* SiO$_2$(101) (α-cristobalite, 4.9 single silanols/nm²), band of the twist of CH2 bonded to two C (mixed with the wag of CH2 bonded to C and Si; one mode per cell) at the reacting site after the step O-H* + Si(nPr)(OMe)3 → O-Si(nPr)(OMe)2* + MeOH, lateral cell size 1.6 nm²: rev-vdW-DF2 (remark: not checked against measurements; the product may have lower forms) I$_{IR}$ per cell (E ⊥ surface) 0.9 km/mol
* clean (100)-oriented TiN surface, reaction SiMe2(tBu)(NMe2) → C8H20NSi* + H* (by C-H scission, with the H going to the surface's N; SiMe2(tBu)(NMe2) = (tert-butyl)(dimethylamino)dimethylsilane), 1.16 nm² periodic slab, gas held at 10 Pa: transition-state theory on optB88-vdW//r2SCAN+rVV10 (remark: r2SCAN+rVV10 missed its lab check on sticking probabilities; with estimated vibrations) log10(k/s⁻¹) from the adsorbed state at 250 °C 2.6
* Si-I, B$_{i}$, N$_{defect}$ = 1e20 cm^-3, charge state +1, free-carrier scattering omitted: r2SCAN + T-matrix and Boltzmann transport (remark: this method missed its lab check on dopants that give free carriers) average phonon-defect relaxation rate 1/τ at 1 THz, force-constant change only 0.0097 ns⁻¹, average phonon-defect relaxation rate 1/τ at 1.5 THz, force-constant change only 0.067 ns⁻¹, average phonon-defect relaxation rate 1/τ at 2 THz, force-constant change only 0.29 ns⁻¹, average phonon-defect relaxation rate 1/τ at 3 THz, force-constant change only 4.0 ns⁻¹, average phonon-defect relaxation rate 1/τ at 4 THz, force-constant change only 42 ns⁻¹, average phonon-defect relaxation rate 1/τ at 6 THz, force-constant change only 140 ns⁻¹
* monoclinic Ga$_2$O$_3$, Ni$_{Ga}$, gallium site having 6 oxygen neighbours, mean distance 2.00 Å, excess of spin-up over spin-down worth 1 μB at charge 0 and 2 μB at charge -1: HSE06 hybrid DFT ΔQ in the one-dimensional configuration coordinate diagram (0/-1) 1.94 amu^½ Å, maximum displacement of any atom between the q = 0 and q = -1 geometries 0.17 Å
* non-crystalline InGaZnO$_4$, O atom (bonded to 3 In and 1 Zn; 2.98 Å from the defect) at interstitial H (charge -1; as H on metal; nearest metals In at 1.9 Å, In at 2.0 Å, Zn at 3.3 Å, Zn at 3.3 Å and Ga at 3.3 Å): r2SCAN meta-GGA (remark: not checked against measurements; a learned potential made the glass; usually not the lowest form at this charge; without the cell's charged background, about 0.2 eV higher per unit of positive charge; with the core hole its sign may differ) initial-state O 1s core-level binding energy shift relative to the O average in the defect-free film -0.17 eV, ΔE$_B$(O 1s, initial state) with respect to the same site in the defect-free cell -0.09 eV
* GaAs (110) surface, bare before adsorption, with 5.9 × 10¹⁴ Cl atoms/cm² adsorbed, lateral cell area of 1.35 nm²: RPBE//r2SCAN+rVV10 (remark: a rebuilt layer, which a real surface needn't reach; r2SCAN+rVV10 missed its lab check on level shifts) modification-induced vacuum level shift, measured against the potential deep inside the slab 1.36 eV
* amorphous Al$_2$O$_3$/amorphous InGaZnO$_4$ heterostructure, O atom (bonded to 1 H at 0.97 Å, 1 Al at 1.94 Å, 1 Cu at 2.09 Å and 1 Ga at 2.10 Å; bonded to the added H and Cu; 0.7 Å into the amorphous InGaZnO4 from the interface) at Cu on Ga's site with added H (charge 0; spin moment 1 μB; 1.6 Å into the amorphous InGaZnO4 from the interface) in a stack: PBEsol ΔSCF on HSE06 geometries (remark: atoms' shifts narrowly missed their lab check; one small model of the interface; the mean of any spin-split line) O 1s binding energy shift with respect to the same atom without the defect 1.50 eV
* paired Mg_Zn substituents at the 180° DW on (21$\bar{3}$0) in wz-ZnO, IDB* with kinks 2.5 u.c. apart, migration step = shift of the existing kinks, q = 0, r$_1$ = (0.333, 0.667, 0), r$_2$ = (-0.333, 0.333, -0.5) (fractional, nonpolar parent cell), A$_{wall}$ = 89 Å² per defect: r2SCAN+rVV10 (remark: not checked against measurements) defect binding energy at the domain wall, where positive values favor binding 0.027 eV, magnitude of ΔE between the domains on either side of the wall 0.000 eV
* hydroxylated monoclinic HfO2(-111), with 2.3 terminal OH and 2.3 bridging OH per nm², O atom (bonded to C, and to Hf of the surface; one of 2 alike) of intact adsorbed CO2, coverage 0.76 per nm²: PBEsol ΔSCF on r2SCAN+rVV10 geometries (remark: its lab check passed, but had no case like this; at best metastable, as a reacted form is lower) O 1s binding energy (referenced to the vacuum level of the adsorbate-free surface, calibrated to one measured line) 537.00 eV, E$_B$(O 1s) − E$_B$(substrate O 1s) 1.66 eV
* 4H-SiC (P6$_3$mc), O$_{i}$, 4H polytype, charge +1, spin 1/2, about Cs symmetry, nucleus: Si with 4 C at 1.81 to 1.87 Å, 1.81 Å from the atom with the most spin, mean of 2 alike: r2SCAN on HSE06 geometries net spin within the atom's Voronoi cell 0.003 electrons
* Ir_6/ML-WS$_2$ (ML = monolayer), unreacted on the surface: HSE06+D3(BJ)//r2SCAN+rVV10 (remark: the same calculation in r2SCAN+rVV10 missed its lab check; the program warned about an electronic state) energy of the heaped or upright form less the flat-lying form -1.07 eV
* lone Al ad-atom on W(110): r2SCAN+rVV10 shortest distance to an W atom at the most stable adsorption site 2.55 Å, vertical distance above the outermost atom of the clean surface, at the minimum-energy site 1.93 Å, Bader charge at the lowest-energy site 0.82 e, abs(μ$_{spin}$) on the adatom (Hirshfeld, lowest site) 0.00 μB
* beta-Si$_3$N$_4$, O$_{N}$–Si$_{N}$ complex, charge -1, C1 symmetry, atom: the defect's O, with 2 Si as neighbours: PBEsol at r2SCAN's lattice highest local vibrational mode (LVM) frequency with only this atom allowed to move 927 cm⁻¹
* CC(O)O adsorbed on Mo(321): rev-vdW-DF2 Bader net charge Q$_{ads}$ -1.96 e, Δφ on adsorption at 1.11 nm² per adsorbate 0.27 eV, ω$_{max}$ of the adsorbate (harmonic) 1267 cm⁻¹
* aqueous cleavage of the Al-O bond of [Al(OH)3-OSi(OH)3]⁻ (a cluster model of a silicate of Al) by H2O2 (keeping its O-O bond), 3 extra explicit H2O, [etchant] = 1 M, incoming ligand coordinates to the metal first: ωB97M-V/C-PCM//B3LYP-D4 (remark: this method missed its lab check; in ωB97M-V/SMD it lies below a neighboring minimum, so is no barrier from that side; includes the metal's uptake of water; the metal may hold too few waters; forms with a further bridge, which can be much lower, were left out) ΔG(TS3, Al–O cleavage) vs. separated reactants at 25 °C 43.2 kJ/mol
* nitrogen incorporated in place of oxygen in an amorphous In-Zn-O network (In-to-Zn ratio of 2 to 1), O site with d(O–Zn) = 1.90 Å and d(O–In) = 2.05, 2.08 Å in the defect-free cell: DD-PBE0 (remark: a learned potential made the glass; not checked against measurements, and a related check on crystals missed; a single hole may be bound too weakly; one site in one model; includes a lasting rearrangement of the glass) effective electron–electron correlation energy U -0.29 eV
* HNEt2 adsorbed on Ru(0001), with a full layer of H in fcc hollows, coverage 0.99 per nm², intact: r2SCAN+rVV10 sum of the net atomic Bader charges over the adsorbate 0.13 e, ΔΦ$_{ads}$ -1.00 eV
* Hf1 N1 (Fm$\bar{3}$m), random distribution of H on the N sublattice, N-site fraction 6%, overall site fraction 2.9/100, no phonons, direction-averaged: LDA + Kubo-Greenwood on PBEsol geometries (remark: not checked against measurements) residual electrical resistivity 29.0 μΩ·cm, ratio of residual resistivity ρ$_0$ to defect content 10 μΩ cm per % of sites
* gas-phase Rh(CH$_2$CHCH$_2$)$_3$···Al(CH$_3$)$_3$ adduct formed prior to ligand exchange to Rh(CH$_2$CHCH$_2$)$_2$(CH$_3$) and Al(CH$_2$CHCH$_2$)(CH$_3$)$_2$, singlet state: ωB97X-D3(BJ) ΔS with respect to the free reactants at 298 K and 1 bar -206.8 J/(mol K), Hirshfeld partial charge summed over the first reactant's atoms 0.35 e
* adsorbate-free Cu(111) surface, ordered monolayer of the thiol C2H6S (R-SH → RS* + ½ H2, R = ethyl), coverage 5.21 molecules nm⁻², 2 per surface cell: BEEF-vdW on rev-vdW-DF2 geometries (remark: this kind of calculation missed its lab check; without the metal adatoms that real thiolates bind; such changes were mostly too negative) coating-induced work function change -1.25 eV
* bare Ir(111) slab, C atom (bonded to 3 H and C; C-C 1.51 Å) of intact adsorbed acetylacetone (enol), adsorbate coverage of 0.98 per nm²: r2SCAN ΔSCF on r2SCAN+rVV10 geometries (remark: its lab check passed, but had no case like this) C 1s core-electron binding energy (CEBE) from E$_F$ on a scale anchored to one measured line 284.08 eV
* polar dissociation of an isolated Ta(O)H$_2$ molecule to TaH$_2$⁺ and O⁻ by electron impact: r2SCAN-D4//ωB97X-D3(BJ) (remark: not checked against measurements) thermodynamic threshold energy at 0 K 14.59 eV
* the reaction SiI4* → SiI3* + I* on Ni-terminated δ-Ni2Si(100) (axes b < a < c): r2SCAN+rVV10//rev-vdW-DF2 (remark: not checked against measurements) Δ$_r$E for separately adsorbed species -2.34 eV
* gas-phase dissociative electron attachment e⁻ + BH2(NMe3) → BH2⁻ + NMe3: CCSD(T)//ωB97X-D3(BJ) (remark: not checked against measurements; a ground state's spin is unsure) thermodynamic threshold energy at 0 K 1.46 eV